Computed values

Meep, on r²SCAN predicts that LiAg6Cd [P4/mmm] has a contrast of the mask's dense lines of 95.6 % and a mask's difference in best focus between two pitches of 14.9 nm. Meep, on r²SCAN predicts that pseudobrookite-type trititanium pentoxide has a contrast of the mask's dense lines of 100 % and a mask's difference in best focus between two pitches of 11.5 nm. Meep, on r²SCAN predicts that Gd3Pd4Si4 [Immm] has a contrast of the mask's dense lines of 95.1 % and a mask's difference in best focus between two pitches of 7.2 nm. Meep, on r²SCAN predicts that Zr6ZnO [P-1] has a contrast of the mask's dense lines of 93.5 % and a mask's difference in best focus between two pitches of 11.8 nm. Meep, on r²SCAN gives LaScPt2Ge2 [P-3m1] a contrast of the mask's dense lines of 95.1 % and a mask's difference in best focus between two pitches of 7.1 nm. Meep, on r²SCAN gives D019 Fe3Sn a contrast of the mask's dense lines of 96.1 % and a mask's difference in best focus between two pitches of 5.7 nm. Meep, on r²SCAN predicts that Dy6Mn23 [Fm-3m] has a contrast of the mask's dense lines of 94.5 % and a mask's difference in best focus between two pitches of 10.2 nm. Meep, on r²SCAN predicts that PrTl3 [Pm-3m] has a contrast of the mask's dense lines of 93.5 % and a mask's difference in best focus between two pitches of 16.8 nm.